Computed values

amorphous HfO2 with 6.7 OH per nm², reaction O-H* + HfCp2Cl2 → O-Hf(C5H5)Cl2* + CpH (HfCp2Cl2 = dichlorobis(cyclopentadienyl)hafnium) at a full inhibitor layer of acetic acid (bound by AcOH + OH* → C2H3O2* + H2O; 6.7 per nm²), less one molecule per cell,, 1.19 nm² cell, gas at 10 Pa; transition-state theory on ωB97M-V//r²SCAN+rVV10 (remark: not checked against measurements; a surface atom is drawn up, over an unknown barrier; from a constrained structure, not a true saddle; one patch of a glass that a learned potential made; the true top may be higher; with estimated vibrations); log10 of the net rate per site in s⁻¹, ignoring competing reactions (150 °C) -9.6; log10 of the net rate per site in s⁻¹, ignoring competing reactions (250 °C) -8.2; log10 of the net rate per site in s⁻¹, ignoring competing reactions (350 °C) -7.2
W(110) (clean surface), reaction ZrCl4 → ZrCl3* + Cl* at a full inhibitor layer of butanethiol (bound by BuSH → C4H9* + S* + ½ H2; 2.7 per nm²), surface cell area 1.48 nm², p = 10 Pa; transition-state theory on rev-vdW-DF2//r²SCAN+rVV10 (remark: not checked against measurements; from a constrained structure, not a true saddle; the inhibitors move aside, over an unknown barrier; the product can fall back, so it assumes a further step that takes 1 s; the top may be a constrained point on the way into the layer; with estimated vibrations); log10 of the net rate per site in s⁻¹, ignoring competing reactions (150 °C) -5.5; log10 of the net rate per site in s⁻¹, ignoring competing reactions (250 °C) -7.1; log10 of the net rate per site in s⁻¹, ignoring competing reactions (350 °C) -8.1
amorphous SiO$_2$ with 4.1 OH/nm², reaction [C4H10O2Si]H* + Ru(EtCp)2 → [C4H10O2Si]Ru(EtCp)* + EtCpH (Ru(EtCp)2 = bis(ethylcyclopentadienyl)ruthenium) at a full inhibitor layer of butyltrihydroxysilane (bound by Si(nBu)(OH)3 + H* → SiC4H11O2* + H2O; 2.8 per nm²), less one molecule per cell,, surface cell area 1.45 nm², p = 10 Pa; transition-state theory on r²SCAN+rVV10 (remark: not checked against measurements; an unconfirmed saddle; one patch of a glass that a learned potential made; the product can fall back, so it assumes a further step that takes 1 s; the separated products may be too high; the slab has a lower form; with estimated vibrations); log10 of the net rate per site in s⁻¹, ignoring competing reactions (150 °C) -18.4; log10 of the net rate per site in s⁻¹, ignoring competing reactions (250 °C) -15.7; log10 of the net rate per site in s⁻¹, ignoring competing reactions (350 °C) -13.0
hydroxylated m-ZrO$_2$(-111) surface (4.5 bridging OH/nm²), reaction [C4H9S]* + Ru(tmm)(CO)3 → [C4H9S]Ru(tmm)(CO)2* + CO (Ru(tmm)(CO)3 = tricarbonyl(trimethylenemethane)ruthenium) at a full inhibitor layer of butanethiol (bound by BuSH + OH* → C4H9S* + H2O; 3.0 per nm²), surface cell area 1.33 nm², p = 10 Pa; transition-state theory on rev-vdW-DF2//r²SCAN+rVV10 (remark: not checked against measurements; an unconfirmed saddle; with estimated vibrations); log10 of the net rate per site in s⁻¹, ignoring competing reactions (150 °C) -14.3; log10 of the net rate per site in s⁻¹, ignoring competing reactions (250 °C) -11.7; log10 of the net rate per site in s⁻¹, ignoring competing reactions (350 °C) -9.9
Cu(111) (clean surface), reaction Ti(NMe2)4 → Ti(NMe2)3* + NMe2* (Ti(NMe2)4 = tetrakis(dimethylamido)titanium), surface cell area 0.88 nm², p = 10 Pa; transition-state theory on optB88-vdW//r²SCAN+rVV10 (remark: r2SCAN+rVV10 missed its lab check on sticking probabilities; crowded by its periodic images; the product can fall back, so it assumes a further step that takes 1 s); log10 of the net rate per site in s⁻¹, ignoring competing reactions (150 °C) -5.1; log10 of the net rate per site in s⁻¹, ignoring competing reactions (250 °C) -7.4; log10 of the net rate per site in s⁻¹, ignoring competing reactions (350 °C) -8.9; log10 of the net rate per site in s⁻¹, ignoring competing reactions (450 °C) -10.0
amorphous Si3N4 with 4.3 NH2 and 4.3 NH per nm², reaction [C2H2N3]* + Mo(CO)6 → [C2H2N3]Mo(CO)5* + CO at a full inhibitor layer of 1,2,4-triazole (bound by triazole + NH2* → C2H2N3* + NH3; 3.4 per nm²), 1.16 nm² cell, gas at 10 Pa; transition-state theory on ωB97M-V//r²SCAN+rVV10 (remark: not checked against measurements; its edge-sharing tetrahedra may be unusually reactive; one patch of a glass that a learned potential made; the slab has a lower form; with estimated vibrations); log10 of the net rate per site in s⁻¹, ignoring competing reactions (150 °C) -6.6; log10 of the net rate per site in s⁻¹, ignoring competing reactions (250 °C) -5.3; log10 of the net rate per site in s⁻¹, ignoring competing reactions (350 °C) -4.3
Ru(0001) (clean surface), reaction Ru(tmm)(CO)3 → C7H5O3Ru* + H* (by C-H scission; Ru(tmm)(CO)3 = tricarbonyl(trimethylenemethane)ruthenium) at a full inhibitor layer of methanethiol (bound by MeSH → CH3S* + ½ H2; 6.3 per nm²), less one molecule per cell,, surface cell area 1.57 nm², p = 10 Pa; transition-state theory on r²SCAN+rVV10 (remark: not checked against measurements; an unconfirmed saddle; assumes that the H is carried off; other bonds change too; the inhibitors move aside, over an unknown barrier; with estimated vibrations); log10 of the net rate per site in s⁻¹, ignoring competing reactions (150 °C) -1.8; log10 of the net rate per site in s⁻¹, ignoring competing reactions (250 °C) -1.7; log10 of the net rate per site in s⁻¹, ignoring competing reactions (350 °C) -1.6
a-WO$_3$ with 4.1 OH/nm² (W native oxide model), reaction [C2H3O2]* + Hf(NMe2)4 → NMe2* + [C2H3O2]Hf(NMe2)3 (Hf(NMe2)4 = tetrakis(dimethylamido)hafnium) at a full inhibitor layer of acetic acid (bound by AcOH + OH* → C2H3O2* + H2O; 3.4 per nm²), less one molecule per cell,, surface cell area 1.46 nm², p = 10 Pa; transition-state theory on rev-vdW-DF2//r²SCAN+rVV10 (remark: not checked against measurements; from a constrained structure, not a true saddle; may be too low, as electrons probably enter the slab's coarsely sampled conduction band; one patch of a glass that a learned potential made; with estimated vibrations); log10 of the net rate per site in s⁻¹, ignoring competing reactions (150 °C) -11.8; log10 of the net rate per site in s⁻¹, ignoring competing reactions (250 °C) -10.6; log10 of the net rate per site in s⁻¹, ignoring competing reactions (350 °C) -9.8
Mo(110) (clean surface), reaction SiMe3(NEt2) → C7H18NSi* + H* (by C-H scission; SiMe3(NEt2) = (diethylamino)trimethylsilane), surface cell area 1.12 nm², p = 10 Pa; transition-state theory on optB88-vdW//r²SCAN+rVV10 (remark: r2SCAN+rVV10 missed its lab check on sticking probabilities; assumes that the H is carried off); log10 of the net rate per site in s⁻¹, ignoring competing reactions (150 °C) 4.3; log10 of the net rate per site in s⁻¹, ignoring competing reactions (250 °C) 4.1; log10 of the net rate per site in s⁻¹, ignoring competing reactions (350 °C) 3.4; log10 of the net rate per site in s⁻¹, ignoring competing reactions (450 °C) 2.7
amorphous TiO$_2$ with 4.1 OH/nm², reaction [C4H9S]* + MoO2Cl2 → Cl* + [C4H9S]MoO2Cl at a full inhibitor layer of butanethiol (bound by BuSH + OH* → C4H9S* + H2O; 2.7 per nm²), surface cell area 1.46 nm², p = 10 Pa; transition-state theory on ωB97M-V//r²SCAN+rVV10 (remark: not checked against measurements; in the adsorbed product the ligand only bridges to the surface; no saddle was found; one patch of a glass that a learned potential made; the products lie above the transition state; with estimated vibrations); log10 of the net rate per site in s⁻¹, ignoring competing reactions (250 °C) 3.3; log10 of the net rate per site in s⁻¹, ignoring competing reactions (400 °C) 3.7; log10 of the net rate per site in s⁻¹, ignoring competing reactions (550 °C) 3.9
amorphous Ta$_2$O$_5$ with 4.7 OH/nm², reaction O-H* + Mo(NtBu)2(NMe2)2 → O-Mo(NtBu)2(NMe2)* + HNMe2 (Mo(NtBu)2(NMe2)2 = bis(tert-butylimido)bis(dimethylamido)molybdenum), surface cell area 1.27 nm², p = 10 Pa; transition-state theory on optB88-vdW//r²SCAN+rVV10 (remark: r2SCAN+rVV10 missed its lab check on sticking probabilities; a lower, reacted state exists; an upper limit; crowded by its periodic images; no saddle was found; one patch of a glass that a learned potential made; the slab has a lower form); log10 of the net rate per site in s⁻¹, ignoring competing reactions (150 °C) 4.2; log10 of the net rate per site in s⁻¹, ignoring competing reactions (250 °C) 4.1; log10 of the net rate per site in s⁻¹, ignoring competing reactions (350 °C) 4.1; log10 of the net rate per site in s⁻¹, ignoring competing reactions (450 °C) 4.0
amorphous Al2O3 with 7.2 OH per nm², reaction Ru(tmm)(CO)3 → Ru(tmm)(CO)2* + CO (Ru(tmm)(CO)3 = tricarbonyl(trimethylenemethane)ruthenium) at a full inhibitor layer of bis(dimethylamino)dimethylsilane (bound by SiMe2(NMe2)2 + H* → SiC4H12N* + C2H7N; 1.8 per nm²), less one molecule per cell,, 1.11 nm² cell, gas at 10 Pa; transition-state theory on ωB97M-V//r²SCAN+rVV10 (remark: not checked against measurements; an unconfirmed saddle; one patch of a glass that a learned potential made; the slab has a lower form; with estimated vibrations); log10 of the net rate per site in s⁻¹, ignoring competing reactions (150 °C) -10.7; log10 of the net rate per site in s⁻¹, ignoring competing reactions (250 °C) -8.7; log10 of the net rate per site in s⁻¹, ignoring competing reactions (350 °C) -7.3
Pt(111) (clean surface), reaction Ru(tmm)(CO)3 → Ru(tmm)(CO)2* + CO* (Ru(tmm)(CO)3 = tricarbonyl(trimethylenemethane)ruthenium) at a full inhibitor layer of trimethoxy(propyl)silane (bound by Si(nPr)(OMe)3 → SiC6H15O3* + ½ H2; 1.8 per nm²), surface cell area 1.67 nm², p = 10 Pa; transition-state theory on r²SCAN+rVV10 (remark: not checked against measurements; from a constrained structure, not a true saddle; the inhibitors move aside, over an unknown barrier; the product can fall back, so it assumes a further step that takes 1 s; the top may be a constrained point on the way into the layer; with estimated vibrations); log10 of the net rate per site in s⁻¹, ignoring competing reactions (150 °C) -2.4; log10 of the net rate per site in s⁻¹, ignoring competing reactions (250 °C) -4.5; log10 of the net rate per site in s⁻¹, ignoring competing reactions (350 °C) -5.9
TiN(100) (clean surface), reaction [C4H9S]* + Ru(EtCp)2 → EtCp* + [C4H9S]Ru(EtCp) (Ru(EtCp)2 = bis(ethylcyclopentadienyl)ruthenium) at a full inhibitor layer of butanethiol (bound by BuSH → C4H9S* + ½ H2; 5.6 per nm²), less one molecule per cell,, surface cell area 1.78 nm², p = 10 Pa; transition-state theory on r²SCAN+rVV10 (remark: not checked against measurements; from a constrained structure, not a true saddle; the final products' energy is unknown; the reference layer relaxed to a lower form; with estimated vibrations); log10 of the net rate per site in s⁻¹, ignoring competing reactions (150 °C) -50.4; log10 of the net rate per site in s⁻¹, ignoring competing reactions (250 °C) -41.0; log10 of the net rate per site in s⁻¹, ignoring competing reactions (350 °C) -34.5
Cu$_2$O(100) with bridging OH at an areal density of 5.6/nm², standing in for copper's native oxide, reaction C3H9OSi* + H2 → C3H10OSi + H* at a full inhibitor layer of (dimethylamino)trimethylsilane (bound by SiMe3(NMe2) + H* → SiC3H9* + C2H7N; 2.8 per nm²), surface cell area 1.43 nm², p = 10 Pa; transition-state theory on optB88-vdW//r²SCAN+rVV10 (remark: r2SCAN+rVV10 missed its lab check on layers' densities and losses; a higher saddle may lie on the way); log10 of the net rate per site in s⁻¹, ignoring competing reactions (150 °C) -8.2; log10 of the net rate per site in s⁻¹, ignoring competing reactions (250 °C) -6.0; log10 of the net rate per site in s⁻¹, ignoring competing reactions (350 °C) -4.6; log10 of the net rate per site in s⁻¹, ignoring competing reactions (450 °C) -3.5